Simulation summary

Formula	Space group	System	Method	Remark	Hole mass (harmonic mean over directions) [m_e]
KHgTlCl6	P312	-	PBEsol	doubtful	3.097
CaSnC2O6	R-3	-	r2SCAN	-	2.579
WMoO6	-	nanosheet	LDA	-	1.198
C10H8ClN3	P-1	-	mBEEF	doubtful	4.486
C6H6BIO2	P-1	-	HSE06+D3	doubtful	4.295
Mg4Zn3O7	R-3m	-	LAK	-	1.291
Sn2HfS4Se2	C2/m	-	HSE06+D3(BJ)	doubtful	0.381
β-Mg2P2O7	C2/m	-	mBJ	doubtful	2.872
InAl4PSb4	I-4	pressurized to 1 GPa	BLYP+D3	-	0.188
TiSnPtS6	Cm	-	r2SCAN+rVV10	doubtful	0.547
NaIn2Cl3	Immm	-	GAM	doubtful	0.794
B6As5Sb	Cm	on the lattice of B6P5Sb	mTASK	-	0.199